{"compound": "polar Pca2₁ phase of HfO2 with 12.5 cat.% In and compensating vacancies on 3.12% of O sites", "system": "stress-free, one quasi-random Hf28In4O62 cell, uniform polarization reversal with oxygen crossing the cation planes, through Pbcm", "method": "HSE06 on r2SCAN+rVV10 geometries", "remark": "not checked against measurements", "transition-state energy for polarization switching, relative to the initial polar state [meV per formula unit]": 179.5}
{"compound": "ZrO2 (polar orthorhombic, No. 29) doped with La and Ta on 12.5% and 12.5% of the cation sites respectively", "system": "stress-free, one quasi-random Zr24La4Ta4O64 cell, uniform polarization reversal through the tetragonal structure", "method": "DFT (LDA)", "remark": "not checked against measurements; the polar phase is strongly distorted", "transition-state energy for polarization switching, relative to the initial polar state [meV per formula unit]": 13.2, "E_reversed − E_initial (dopants fixed in place) [meV per formula unit]": -4.7, "half of the polarisation reversal 2P_s along the c-axis [μC/cm2]": 45.6}
{"compound": "polar Pca2₁ phase of Hf0.5Zr0.5O2 with 6.25 cat.% Y and compensating vacancies on 1.56% of O sites", "system": "(001) film at 0% biaxial strain, one quasi-random Hf15Zr15Y2O63 cell, lowest unconstrained path found for polarization reversal in 32 formula units", "method": "DFT (LDA)", "remark": "not checked against measurements; the path passes a structure below both polar states", "transition-state energy for polarization switching, relative to the initial polar state [meV per formula unit]": 34.0}
{"compound": "Y–Ce co-doped polar o-phase ZrO2 (Pca2_1) with Y on 6.25% and Ce on 3.12% of cation sites, compensated by vacancies on 1.56% of O sites", "system": "stress-free, one quasi-random Zr29Y2CeO63 cell, uniform polarization reversal with oxygen crossing the cation planes, through Pbcm", "method": "HSE06 on r2SCAN+rVV10 geometries", "remark": "not checked against measurements", "transition-state energy for polarization switching, relative to the initial polar state [meV per formula unit]": 161.6}
{"compound": "polar Pca2₁ phase of ZrO2 with 9.38 cat.% Mn and compensating vacancies on 4.69% of O sites", "system": "stress-free, one quasi-random Zr29Mn3O61 cell, uniform polarization reversal through the tetragonal structure", "method": "DFT-r2SCAN", "remark": "not checked against measurements; a more distorted form of the stress-free polar phase is lower; probably an upper bound; an electronic state is unsure; the tetragonal structure is no minimum here, so the path may pass by others", "transition-state energy for polarization switching, relative to the initial polar state [meV per formula unit]": 16.1}
{"compound": "polar Pca2₁ phase of HfO2 with 12.5 cat.% Sm and compensating vacancies on 3.12% of O sites", "system": "stress-free, one quasi-random Hf28Sm4O62 cell, uniform polarization reversal with oxygen crossing the cation planes, through Pbcm", "method": "DFT (LDA)", "remark": "not checked against measurements", "transition-state energy for polarization switching, relative to the initial polar state [meV per formula unit]": 173.2, "E_reversed − E_initial (dopants fixed in place) [meV per formula unit]": 26.3, "half of the polarisation reversal 2P_s along the c-axis [μC/cm2]": 69.9}
{"compound": "polar Pca2₁ phase of Hf0.5Zr0.5O2 with 12.5 cat.% Fe and compensating vacancies on 3.12% of O sites", "system": "stress-free, one quasi-random Hf14Zr14Fe4O62 cell, uniform polarization reversal with oxygen crossing the cation planes, through Pbcm", "method": "HSE06 on r2SCAN+rVV10 geometries", "remark": "not checked against measurements; includes an atom's hop to another site; an electronic state is unsure", "transition-state energy for polarization switching, relative to the initial polar state [meV per formula unit]": 155.6}
{"compound": "polar Pca2₁ phase of HfO2 with 12.5 cat.% Er and compensating vacancies on 3.12% of O sites", "system": "stress-free, one quasi-random Hf28Er4O62 cell, lowest unconstrained path found for polarization reversal in 32 formula units", "method": "DFT (LDA)", "remark": "not checked against measurements; its saddle is one of uniform reversal", "transition-state energy for polarization switching, relative to the initial polar state [meV per formula unit]": 30.9}